Relaxed structures from a DFT study of these cases:
- a Ga vacancy with added 2 H near the interface of Al2O3 on GaN(0001)
- a Ga vacancy near the interface of Al2O3 on GaN(0001)

They can include metastable forms and reference structures, such as a clean host or a free molecule. Learned potentials proposed many of the starting structures, and made any amorphous part.

A periodic cell (Al52Ga74H6N75O79, net moment 1 μB), relaxed in r2SCAN:
286
Lattice="11.4785 0 0 -0.4415 11.47 0 -0.3313 -0.3754 23.6772" pbc="T T T"
N 7.863 5.502 0.041
N 0.794 10.095 0.036
N 8.742 2.462 0.107
N 2.527 4.011 0.088
N 10.955 4.793 0.12
N 6.965 8.559 0.149
N 6.542 0.18 0.227
N 0.338 1.694 0.187
N 4.751 6.269 0.162
N 1.686 7.069 0.249
N 3.908 9.372 0.188
N 10.047 7.837 0.291
N 9.154 10.892 0.284
Ga 5.161 1.49 0.67
Ga 2.16 2.199 0.7
Ga 7.358 3.742 0.67
Ga 4.315 4.476 0.749
Ga 2.546 10.633 0.74
Ga 8.302 0.739 0.846
Ga 10.476 3.016 0.761
Ga 1.224 5.251 0.797
Ga 9.578 6.01 0.799
Ga 6.556 6.756 0.767
Ga 3.486 7.579 0.81
Ga 0.344 8.365 0.828
Ga 5.673 9.836 0.819
Ga 10.966 11.344 0.791
Ga 8.686 9.087 0.882
N 5.19 1.455 2.662
N 2.116 2.215 2.67
N 10.505 2.985 2.715
N 7.4 3.741 2.672
N 4.312 4.503 2.711
N 1.231 5.277 2.741
N 6.534 6.8 2.728
N 2.544 10.636 2.706
N 10.957 11.388 2.736
N 8.292 0.705 2.774
N 9.616 6.028 2.751
N 3.442 7.575 2.75
N 0.358 8.344 2.766
N 8.727 9.102 2.807
N 5.655 9.869 2.757
Ga 3.437 0.952 3.335
Ga 5.645 3.229 3.329
Ga 6.512 0.199 3.362
Ga 0.357 1.713 3.351
Ga 8.731 2.498 3.365
Ga 2.553 3.99 3.352
Ga 10.945 4.761 3.378
Ga 7.843 5.511 3.354
Ga 4.768 6.285 3.351
Ga 1.678 7.058 3.386
Ga 10.063 7.815 3.384
Ga 6.96 8.581 3.4
Ga 3.876 9.371 3.359
Ga 0.8 10.127 3.395
Ga 9.182 10.898 3.39
N 6.524 0.2 5.314
N 3.431 0.96 5.295
N 0.354 1.714 5.311
N 8.746 2.486 5.323
N 5.648 3.244 5.292
N 2.547 4.001 5.312
N 10.946 4.764 5.332
N 7.853 5.533 5.308
N 4.767 6.306 5.306
N 1.671 7.059 5.338
N 10.069 7.823 5.338
N 6.972 8.604 5.344
N 3.877 9.376 5.31
N 0.791 10.125 5.344
N 9.189 10.898 5.339
Ga 5.194 1.468 5.943
Ga 7.412 3.754 5.947
Ga 4.319 4.518 5.924
Ga 6.537 6.811 5.946
Ga 3.445 7.588 5.934
Ga -0.085 -0.059 5.977
Ga 8.294 0.699 5.958
Ga 2.11 2.221 5.969
Ga 10.513 2.98 5.976
Ga 1.228 5.272 5.972
Ga 9.614 6.036 5.957
Ga 0.351 8.339 5.972
Ga 8.75 9.11 5.965
Ga 5.642 9.888 5.954
Ga 2.56 10.652 5.956
N -0.07 -0.062 7.932
N 8.303 0.688 7.912
N 5.186 1.477 7.89
N 2.103 2.228 7.932
N 10.524 2.975 7.939
N 7.421 3.759 7.896
N 4.314 4.539 7.871
N 1.216 5.276 7.941
N 9.612 6.039 7.907
N 6.549 6.834 7.893
N 3.444 7.605 7.881
N 0.356 8.34 7.943
N 8.774 9.111 7.917
N 5.642 9.903 7.903
N 2.557 10.663 7.903
Ga 8.742 2.473 8.538
Ga 5.64 3.262 8.499
Ga 2.572 4.007 8.547
Ga 4.775 6.327 8.487
Ga 1.692 7.074 8.519
Ga 6.986 8.637 8.511
Ga 3.873 9.391 8.535
Ga 6.52 0.226 8.551
Ga 3.434 0.968 8.577
Ga 0.357 1.699 8.628
Ga 10.908 4.771 8.578
Ga 7.847 5.545 8.555
Ga 10.07 7.805 8.556
Ga 0.81 10.129 8.551
Ga 9.205 10.899 8.572
N 5.634 3.291 10.422
N 4.789 6.354 10.412
N 6.994 8.688 10.443
N 6.497 0.275 10.499
N 3.418 0.989 10.532
N 8.743 2.474 10.476
N 2.597 4.015 10.513
N 7.808 5.544 10.515
N 1.863 6.926 10.463
N 9.968 7.726 10.505
N 3.865 9.418 10.482
N 0.869 10.191 10.496
N 9.235 10.905 10.521
N 0.356 1.673 10.628
N 10.869 4.767 10.557
H 0.714 9.264 10.892
H 10.858 7.945 10.954
Ga 7.391 3.736 11.056
Ga 4.38 4.589 11.077
Ga 1.194 5.23 11.052
Ga 6.528 6.891 11.083
Ga 3.528 7.647 11.126
Ga 8.757 9.147 11.116
Ga 5.653 9.949 11.061
Ga 8.29 0.694 11.172
Ga 5.167 1.562 11.169
Ga 2.13 2.253 11.231
Ga 10.474 2.948 11.151
Ga 2.598 10.693 11.218
Ga -0.068 -0.147 11.307
Ga 9.514 5.995 11.314
H 8.329 0.623 12.704
O 6.629 7.399 12.841
O 4.82 1.968 12.933
O 7.322 3.389 12.879
O 4.775 4.797 12.915
O 1.087 5.056 12.867
O 3.905 7.511 12.908
O 9.104 8.975 12.919
O 5.371 9.982 12.877
O 1.834 2.495 13.071
O 10.382 3.02 13.079
O 9.024 6.103 13.144
O -0.195 10.757 13.068
O 2.6 10.894 13.093
O 0.193 7.856 13.435
Al 8.193 7.684 13.695
Al 5.609 3.331 13.751
Al 0.478 3.624 13.827
Al 5.334 8.364 13.825
Al 8.72 2.9 13.893
Al 4.021 6.064 13.945
Al 4.203 10.86 13.93
Al 0.822 6.393 14.008
Al 10.662 9.228 14.007
Al 1.159 11.235 14.314
Al 2.819 2.468 14.571
O 8.643 1.32 14.743
O -0.317 5.19 14.847
O 2.438 6.168 14.798
Al 9.306 5.711 14.941
O 6.971 8.619 14.871
O 5.509 0.467 15.007
O 4.12 3.642 15.007
O 4.261 9.404 14.971
O 0.377 0.876 15.111
O 5.102 6.855 15.061
O 9.514 7.566 15.142
O 3.003 0.816 15.247
O 6.636 2.964 15.234
O 8.962 3.988 15.213
O 9.477 10.225 15.201
O 0.77 9.787 15.291
Al 10.134 0.49 15.361
O 1.345 3.196 15.405
Al 7.011 1.158 15.585
O 7.497 5.899 15.709
Al 7.992 9.624 15.945
Al 6.507 7.312 16.146
Al 7.447 4.189 16.327
Al 4.479 0.842 16.498
Al 2.402 6.473 16.54
O 7.268 11.085 16.543
Al 0.604 1.96 16.636
Al -0.181 5.009 16.64
Al 4.348 3.973 16.745
Al 4.05 9.141 16.659
O 10.319 1.369 16.87
O 2.554 8.21 16.854
Al 0.987 9.174 16.899
O 9.721 5.795 16.992
O 0.745 6.403 16.954
Al 9.599 7.584 17.031
O 7.956 8.282 17.124
O 6.138 1.416 17.203
O 3.815 2.377 17.288
O 5.919 4.498 17.406
O 3.247 5.22 17.448
O 5.307 8.04 17.355
O 10.783 8.866 17.424
O 3.953 10.745 17.449
O -0.083 3.501 17.532
O 8.495 3.786 17.802
Al 9.578 2.438 18.035
Al 7.152 0.352 18.069
O 1.502 1.384 18.111
O 1.563 9.869 18.499
Al 9.056 5.335 18.71
O 8.487 1.174 18.769
Al 3.296 2.323 18.973
O 9.697 7.218 19.016
Al 5.063 7.672 19.072
Al 10.267 9.282 19.106
Al 1.521 -0.014 19.219
Al 5.887 4.633 19.226
O 5.899 10.778 19.235
O 2.118 3.671 19.348
Al 4.08 10.651 19.349
O -0.635 11.002 19.309
Al 0.297 3.448 19.409
Al 2.922 5.314 19.384
O 3.741 8.81 19.433
O 8.68 10.108 19.357
O 10.56 2.17 19.532
O 10.7 4.942 19.482
O 4.645 6.009 19.456
O 1.676 6.641 19.481
O 3.391 0.61 19.604
Al 9.853 0.478 19.682
O 4.795 3.268 19.688
O 7.533 5.204 19.719
Al 1.938 8.445 19.657
Al -0.193 6.659 19.815
O 6.494 8.082 19.941
Al 7.107 9.675 19.856
O 0.111 8.5 20.082
O 1.571 -0.269 21.145
O 0.534 3.608 21.327
O 3.038 5.128 21.311
O 3.975 10.627 21.324
O 9.314 0.62 21.417
O 6.725 2.081 21.351
O 5.805 4.767 21.536
O 2.034 8.659 21.478
O 3.398 2.285 21.565
Al 5.234 2.936 21.562
O 8.959 3.855 21.586
O 10.79 6.321 21.564
O 7.233 9.756 21.63
Al 3.162 0.459 21.676
Al 7.603 5.131 21.654
O 8.022 6.92 21.732
O 10.024 9.263 21.747
O 4.826 7.646 21.75
Al 0.468 9.596 21.762
Al 8.346 2.128 21.892
Al 2.231 3.639 21.879
Al 10.606 4.521 21.908
Al 6.629 8.068 21.886
Al 4.475 5.897 21.972
Al 3.663 9.009 22.008
Al 9.631 7.526 22.14
Al 8.756 10.472 22.142
H -0.013 1.298 22.842
H 6.245 -0.221 22.883
H 1.349 6.721 22.906
N 3.094 0.515 23.654
N 5.261 2.87 23.652

A periodic cell (Al52Ga74H6N75O79, net moment 1 μB), relaxed in r2SCAN:
286
Lattice="11.4785 0 0 -0.4415 11.47 0 -0.3313 -0.3754 23.6772" pbc="T T T"
N 7.859 5.5 0.037
N 0.793 10.09 0.033
N 8.738 2.461 0.107
N 2.523 4.01 0.075
N 10.95 4.789 0.128
N 6.961 8.557 0.149
N 6.537 0.177 0.226
N 0.334 1.692 0.186
N 4.746 6.267 0.167
N 1.681 7.065 0.248
N 3.903 9.367 0.188
N 10.043 7.835 0.29
N 9.153 10.892 0.283
Ga 5.157 1.488 0.672
Ga 2.156 2.2 0.699
Ga 7.352 3.742 0.675
Ga 2.543 10.631 0.743
Ga 8.296 0.737 0.847
Ga 10.471 3.011 0.77
Ga 4.309 4.472 0.751
Ga 1.223 5.247 0.801
Ga 9.572 6.008 0.805
Ga 6.552 6.753 0.772
Ga 3.479 7.575 0.818
Ga 0.34 8.361 0.831
Ga 5.667 9.833 0.824
Ga 10.966 11.342 0.794
Ga 8.682 9.086 0.884
N 5.182 1.453 2.659
N 2.108 2.214 2.667
N 10.496 2.981 2.718
N 7.391 3.737 2.672
N 4.302 4.499 2.712
N 1.224 5.272 2.739
N 6.524 6.795 2.729
N 2.537 10.632 2.705
N 10.951 11.385 2.735
N 8.282 0.703 2.772
N 9.607 6.023 2.753
N 3.433 7.57 2.752
N 0.35 8.339 2.764
N 8.718 9.098 2.805
N 5.645 9.864 2.758
Ga 3.428 0.949 3.336
Ga 5.635 3.226 3.333
Ga 6.503 0.195 3.365
Ga 0.35 1.709 3.354
Ga 8.721 2.494 3.37
Ga 2.544 3.987 3.363
Ga 10.94 4.758 3.385
Ga 7.833 5.507 3.36
Ga 4.757 6.282 3.362
Ga 1.669 7.052 3.393
Ga 10.055 7.811 3.388
Ga 6.95 8.576 3.403
Ga 3.866 9.364 3.367
Ga 0.792 10.121 3.397
Ga 9.173 10.895 3.389
N 6.511 0.193 5.313
N 3.419 0.955 5.293
N 0.342 1.71 5.309
N 8.733 2.482 5.327
N 5.636 3.238 5.293
N 2.532 3.999 5.32
N 10.939 4.759 5.335
N 7.838 5.526 5.31
N 4.75 6.302 5.314
N 1.657 7.053 5.336
N 10.055 7.817 5.337
N 6.956 8.597 5.343
N 3.863 9.363 5.315
N 0.778 10.118 5.34
N 9.173 10.895 5.333
Ga 5.181 1.462 5.945
Ga 4.306 4.513 5.933
Ga 11.379 -0.066 5.969
Ga 8.28 0.693 5.961
Ga 2.098 2.218 5.973
Ga 10.502 2.978 5.979
Ga 7.398 3.749 5.955
Ga 1.218 5.277 6
Ga 9.603 6.027 5.956
Ga 6.521 6.805 5.955
Ga 3.42 7.577 5.962
Ga 0.342 8.328 5.982
Ga 8.735 9.105 5.959
Ga 5.627 9.88 5.959
Ga 2.548 10.645 5.953
N -0.094 -0.068 7.918
N 8.283 0.681 7.915
N 5.172 1.468 7.89
N 2.088 2.22 7.934
N 10.508 2.969 7.94
N 7.403 3.752 7.905
N 4.302 4.528 7.877
N 9.598 6.022 7.901
N 6.532 6.827 7.9
N 3.407 7.589 7.904
N 0.339 8.333 7.938
N 8.75 9.11 7.905
N 5.625 9.897 7.906
N 2.543 10.652 7.894
N 1.203 5.284 7.963
Ga 8.729 2.465 8.539
Ga 5.622 3.251 8.508
Ga 4.75 6.322 8.5
Ga 10.059 7.801 8.529
Ga 6.97 8.631 8.514
Ga 3.854 9.372 8.536
Ga 0.789 10.124 8.528
Ga 6.5 0.218 8.558
Ga 3.421 0.951 8.569
Ga 0.338 1.685 8.617
Ga 2.553 4.006 8.555
Ga 10.903 4.765 8.588
Ga 7.836 5.541 8.559
Ga 9.187 10.891 8.568
Ga 1.658 7.08 8.658
N 5.618 3.266 10.437
N 4.777 6.34 10.421
N 9.816 7.687 10.441
N 6.474 0.268 10.511
N 3.402 0.949 10.523
N 8.732 2.46 10.478
N 2.583 3.99 10.515
N 7.801 5.534 10.526
N 6.973 8.685 10.45
N 3.849 9.385 10.477
N 0.835 10.159 10.471
N 9.212 10.897 10.522
N 0.333 1.636 10.614
N 10.876 4.745 10.57
N 1.682 7.053 10.588
H 0.692 9.182 10.742
Ga 7.379 3.719 11.05
Ga 1.22 5.283 11.033
Ga 10.472 2.93 11.137
Ga 4.361 4.578 11.065
Ga 6.501 6.882 11.07
Ga 3.434 7.593 11.097
Ga 8.747 9.146 11.115
Ga 5.615 9.937 11.063
Ga 8.269 0.683 11.175
Ga 5.128 1.543 11.178
Ga 2.111 2.226 11.174
Ga 2.57 10.643 11.189
Ga 9.533 5.974 11.3
Ga -0.522 11.278 11.296
H 0.598 7.874 12.473
H 8.318 0.604 12.708
O 6.606 7.394 12.836
O 7.309 3.345 12.873
O 4.795 4.782 12.912
O 1.106 4.963 12.868
O 3.9 7.517 12.896
O 9.113 8.941 12.925
O 5.34 10.009 12.884
O 4.732 1.962 12.966
O 1.831 2.377 13.022
O 10.389 2.963 13.082
O -0.222 10.664 13.071
O 2.562 10.825 13.074
O 9.045 6.111 13.151
O 0.244 7.74 13.372
Al 8.162 7.662 13.672
Al 5.608 3.315 13.75
Al 0.525 3.493 13.782
Al 5.311 8.393 13.805
Al 8.722 2.887 13.885
Al 4.07 6.073 13.91
Al 4.158 10.892 13.949
Al 0.883 6.227 14.06
Al 10.567 9.218 14.095
Al 1.14 11.139 14.289
Al 2.912 2.365 14.456
O 8.651 1.319 14.756
O 2.496 6.132 14.788
O -0.303 5.148 14.869
Al 9.343 5.713 14.931
O 6.982 8.624 14.856
O 5.542 0.47 15.009
O 4.141 3.586 14.996
O 4.261 9.42 14.979
O 0.413 0.784 15.145
O 5.107 6.864 15.065
O 9.643 7.614 15.113
O 3.066 0.714 15.198
O 6.651 2.968 15.23
O 8.956 4.002 15.186
O 0.711 9.643 15.241
O 9.445 10.25 15.224
O 1.416 3.103 15.334
Al 10.147 0.509 15.372
Al 7.026 1.171 15.596
O 7.537 5.937 15.676
Al 7.962 9.642 15.95
Al 6.513 7.322 16.132
Al 7.455 4.211 16.296
Al 4.504 0.835 16.501
Al 2.46 6.489 16.52
Al 0.659 1.973 16.618
O 7.255 11.092 16.567
Al 4.34 3.948 16.724
Al -0.152 5.065 16.664
Al 4.083 9.161 16.668
O 10.345 1.457 16.834
O 0.76 6.518 16.812
O 2.603 8.215 16.846
Al 0.983 9.088 16.886
O 9.739 5.824 16.975
Al 9.617 7.609 17.025
O 7.972 8.277 17.093
O 6.15 1.439 17.212
O 3.815 2.356 17.284
O 5.918 4.512 17.372
O 3.228 5.198 17.433
O 5.335 8.053 17.357
O 10.774 8.891 17.438
O 0.043 3.554 17.509
O 3.984 10.753 17.467
O 8.511 3.815 17.777
Al 9.559 2.449 18.027
Al 7.144 0.365 18.085
O 1.518 1.375 18.105
O 1.558 9.846 18.473
Al 9.057 5.357 18.703
O 8.499 1.181 18.757
Al 3.305 2.314 18.975
O 9.693 7.225 19.012
Al 5.073 7.676 19.071
Al 10.269 9.298 19.12
Al 1.534 -0.029 19.202
Al 5.889 4.635 19.2
O 5.907 10.794 19.26
O -0.629 11.016 19.308
Al 0.314 3.467 19.388
O 2.138 3.665 19.366
O 10.715 4.963 19.432
Al 2.928 5.313 19.379
O 4.647 6.011 19.424
O 1.666 6.637 19.436
O 3.747 8.81 19.427
O 8.681 10.121 19.355
Al 4.093 10.651 19.367
O 10.567 2.196 19.499
O 3.396 0.599 19.605
Al 9.866 0.498 19.682
O 4.807 3.269 19.673
O 7.532 5.207 19.706
Al 1.943 8.442 19.65
Al -0.201 6.667 19.825
O 6.501 8.092 19.941
Al 7.114 9.685 19.869
O 0.115 8.499 20.084
O 1.58 -0.285 21.135
O 6.73 2.085 21.34
O 0.529 3.626 21.312
O 3.038 5.141 21.302
O 3.977 10.619 21.329
O 9.323 0.63 21.412
O 5.802 4.772 21.532
O 2.039 8.642 21.471
O 3.402 2.285 21.552
Al 5.238 2.939 21.559
O 8.961 3.858 21.578
O 10.778 6.313 21.559
O 7.24 9.759 21.638
Al 3.163 0.456 21.678
Al 7.599 5.132 21.654
O 8.019 6.92 21.726
O 4.828 7.642 21.743
O 10.023 9.262 21.738
Al 0.475 9.589 21.766
Al 8.345 2.133 21.898
Al 2.231 3.643 21.863
Al 10.604 4.516 21.929
Al 6.63 8.069 21.892
Al 4.475 5.897 21.984
Al 3.662 9.002 22.014
Al 9.625 7.526 22.143
Al 8.763 10.478 22.144
H -0.02 1.297 22.842
H 6.24 -0.228 22.882
H 1.349 6.717 22.905
N 3.089 0.514 23.65
N 5.258 2.869 23.647

A periodic cell (Al52Ga74H6N75O79, net moment 1 μB), relaxed in r2SCAN:
286
Lattice="11.4785 0 0 -0.4415 11.47 0 -0.3313 -0.3754 23.6772" pbc="T T T"
N 7.855 5.497 0.038
N 0.79 10.086 0.029
N 8.738 2.457 0.109
N 2.523 4.012 0.069
N 10.948 4.786 0.12
N 6.956 8.554 0.148
N 6.535 0.175 0.224
N 0.332 1.69 0.184
N 4.74 6.266 0.165
N 1.678 7.065 0.25
N 3.898 9.365 0.185
N 10.037 7.834 0.299
N 9.149 10.888 0.285
Ga 5.155 1.486 0.671
Ga 2.154 2.201 0.695
Ga 7.352 3.738 0.677
Ga 2.54 10.63 0.741
Ga 8.295 0.734 0.85
Ga 10.472 3.011 0.769
Ga 4.306 4.471 0.753
Ga 1.219 5.246 0.798
Ga 9.571 6.003 0.806
Ga 6.548 6.75 0.772
Ga 3.475 7.574 0.82
Ga 0.337 8.359 0.834
Ga 5.663 9.831 0.821
Ga 10.963 11.34 0.792
Ga 8.676 9.084 0.89
N 5.183 1.452 2.657
N 2.11 2.214 2.663
N 10.499 2.981 2.716
N 7.392 3.736 2.672
N 4.303 4.498 2.711
N 1.225 5.272 2.737
N 6.525 6.793 2.729
N 2.538 10.632 2.702
N 10.953 11.384 2.733
N 8.284 0.701 2.773
N 9.609 6.021 2.753
N 3.434 7.569 2.752
N 0.352 8.338 2.766
N 8.719 9.097 2.808
N 5.647 9.863 2.755
Ga 3.429 0.949 3.336
Ga 5.636 3.225 3.334
Ga 6.504 0.194 3.364
Ga 0.353 1.709 3.354
Ga 8.725 2.494 3.37
Ga 2.545 3.987 3.363
Ga 10.942 4.757 3.388
Ga 7.836 5.506 3.361
Ga 4.758 6.281 3.363
Ga 1.671 7.051 3.394
Ga 10.057 7.809 3.391
Ga 6.951 8.575 3.404
Ga 3.868 9.364 3.366
Ga 0.794 10.12 3.397
Ga 9.176 10.893 3.389
N 6.517 0.193 5.311
N 3.423 0.956 5.291
N 0.349 1.712 5.309
N 8.741 2.483 5.324
N 5.639 3.239 5.292
N 2.536 4 5.319
N 10.946 4.761 5.337
N 7.845 5.527 5.309
N 4.755 6.301 5.314
N 1.664 7.053 5.337
N 10.063 7.816 5.339
N 6.964 8.596 5.342
N 3.869 9.364 5.312
N 0.785 10.118 5.339
N 9.181 10.893 5.332
Ga 5.185 1.461 5.943
Ga 7.404 3.749 5.95
Ga 4.308 4.513 5.936
Ga 11.386 -0.065 5.969
Ga 8.289 0.693 5.956
Ga 2.104 2.22 5.977
Ga 10.511 2.979 5.982
Ga 1.224 5.278 6.004
Ga 9.61 6.027 5.962
Ga 6.527 6.804 5.953
Ga 3.427 7.579 5.963
Ga 0.349 8.328 5.985
Ga 8.743 9.104 5.962
Ga 5.633 9.879 5.956
Ga 2.554 10.645 5.952
N -0.083 -0.067 7.917
N 8.299 0.682 7.907
N 5.179 1.465 7.887
N 2.097 2.226 7.939
N 10.521 2.974 7.943
N 7.412 3.752 7.896
N 4.305 4.528 7.88
N 9.607 6.024 7.91
N 6.542 6.826 7.896
N 3.421 7.593 7.905
N 0.348 8.33 7.94
N 8.763 9.108 7.909
N 5.638 9.894 7.901
N 2.554 10.652 7.89
N 1.214 5.289 7.965
Ga 6.516 0.216 8.543
Ga 8.738 2.468 8.532
Ga 5.63 3.25 8.498
Ga 4.763 6.322 8.499
Ga 10.061 7.799 8.537
Ga 6.982 8.628 8.512
Ga 3.866 9.378 8.536
Ga 0.8 10.112 8.53
Ga 3.425 0.952 8.573
Ga 0.35 1.686 8.623
Ga 2.556 4.012 8.573
Ga 10.92 4.769 8.598
Ga 7.842 5.537 8.557
Ga 9.201 10.892 8.566
Ga 1.673 7.083 8.662
N 5.632 3.266 10.422
N 4.8 6.34 10.42
N 7.01 8.679 10.447
N 0.883 10.317 10.439
N 6.503 0.261 10.489
N 3.415 0.964 10.528
N 8.739 2.467 10.468
N 2.585 4.008 10.54
N 7.817 5.535 10.521
N 9.985 7.729 10.487
N 3.879 9.397 10.479
N 9.228 10.897 10.521
N 0.346 1.657 10.621
N 10.895 4.76 10.58
N 1.716 7.065 10.585
H 10.94 7.942 10.791
Ga 7.386 3.725 11.049
Ga 5.653 9.934 11.049
Ga 10.473 2.945 11.129
Ga 4.378 4.574 11.054
Ga 1.231 5.315 11.097
Ga 6.523 6.883 11.071
Ga 3.461 7.604 11.083
Ga 8.782 9.133 11.102
Ga 8.287 0.688 11.163
Ga 5.167 1.533 11.151
Ga 2.124 2.24 11.2
Ga 2.601 10.644 11.209
Ga -0.08 -0.175 11.31
Ga 9.535 5.99 11.28
H 8.341 0.621 12.697
H 0.778 7.958 12.692
O 6.643 7.411 12.835
O 4.83 1.872 12.94
O 7.309 3.336 12.869
O 4.83 4.748 12.903
O 1.086 5.039 12.928
O 3.968 7.538 12.871
O 9.153 8.96 12.926
O 5.394 10.026 12.876
O 1.817 2.424 13.052
O 10.364 2.947 13.066
O 9.03 6.116 13.133
O -0.194 10.683 13.079
O 2.588 10.852 13.095
O 0.283 7.76 13.505
Al 5.602 3.264 13.739
Al 8.199 7.686 13.669
Al 0.465 3.554 13.779
Al 5.352 8.41 13.797
Al 8.709 2.863 13.872
Al 4.151 6.082 13.858
Al 4.206 10.906 13.913
Al 10.602 9.249 14.1
Al 0.887 6.235 14.268
Al 1.155 11.199 14.306
Al 2.81 2.42 14.542
O 2.619 6.096 14.727
O 8.621 1.302 14.758
O -0.399 5.034 14.803
Al 9.305 5.678 14.895
O 7.007 8.638 14.859
O 5.504 0.467 15.045
O 4.125 3.547 14.997
O 4.279 9.426 14.961
O 0.382 0.831 15.137
O 5.155 6.872 15.051
O 9.621 7.58 15.109
O 2.997 0.774 15.246
O 6.614 2.955 15.242
O 8.898 3.977 15.183
O 0.731 9.722 15.268
O 9.464 10.252 15.251
Al 10.128 0.524 15.376
O 1.346 3.167 15.371
Al 6.996 1.169 15.611
O 7.557 5.932 15.739
Al 7.97 9.655 15.962
Al 6.533 7.333 16.135
Al 7.43 4.195 16.306
O 0.8 6.473 16.359
Al 2.541 6.494 16.436
Al 4.463 0.846 16.513
Al 0.623 1.98 16.639
Al -0.138 5.006 16.582
Al 4.087 9.167 16.649
O 7.24 11.093 16.575
Al 4.329 3.939 16.721
O 10.311 1.479 16.839
O 2.599 8.21 16.844
Al 1.009 9.14 16.885
O 9.815 5.814 17.014
Al 9.618 7.586 16.992
O 7.989 8.288 17.102
O 6.123 1.437 17.233
O 3.791 2.366 17.315
O 5.335 8.057 17.348
O 5.898 4.503 17.379
O 3.207 5.2 17.418
O 10.824 8.812 17.442
O 0.044 3.573 17.545
O 3.958 10.749 17.463
O 8.5 3.82 17.784
Al 7.119 0.359 18.095
O 1.475 1.363 18.107
Al 9.522 2.441 18.053
O 1.563 9.855 18.481
Al 9.061 5.352 18.713
O 8.475 1.168 18.774
Al 3.334 2.329 19.021
O 9.678 7.226 19.038
Al 5.065 7.672 19.062
Al 10.254 9.263 19.111
Al 1.514 -0.026 19.206
Al 5.883 4.638 19.205
O 1.611 6.634 19.343
O 8.669 10.104 19.342
O 5.886 10.774 19.258
O -0.645 10.988 19.291
Al 0.304 3.455 19.403
O 2.137 3.665 19.375
Al 2.904 5.322 19.356
O 4.628 6.007 19.41
O 3.732 8.795 19.42
Al 4.069 10.639 19.362
O 10.551 2.181 19.506
O 10.689 4.947 19.499
O 3.385 0.601 19.605
Al 1.926 8.437 19.64
Al 9.854 0.474 19.681
O 4.822 3.264 19.69
O 7.524 5.206 19.71
Al -0.23 6.664 19.852
O 6.492 8.079 19.937
Al 7.104 9.672 19.864
O 0.107 8.497 20.092
O 1.567 -0.291 21.132
O 6.728 2.075 21.348
O 0.525 3.607 21.319
O 3.011 5.168 21.288
O 3.957 10.61 21.32
O 9.317 0.617 21.412
O 3.396 2.289 21.54
O 5.79 4.776 21.533
O 2.032 8.62 21.462
Al 5.243 2.937 21.574
O 8.95 3.852 21.581
O 10.784 6.322 21.585
O 7.232 9.751 21.632
Al 3.152 0.454 21.675
Al 7.591 5.128 21.659
O 8.014 6.916 21.729
O 4.822 7.64 21.739
O 10.012 9.256 21.741
Al 0.466 9.579 21.762
Al 8.344 2.126 21.901
Al 2.227 3.651 21.857
Al 10.597 4.514 21.914
Al 6.623 8.063 21.892
Al 4.46 5.898 21.983
Al 3.652 8.994 22.011
Al 8.753 10.47 22.148
Al 9.616 7.525 22.156
H -0.021 1.297 22.84
H 6.24 -0.227 22.88
H 1.345 6.718 22.907
N 3.087 0.514 23.644
N 5.255 2.868 23.646
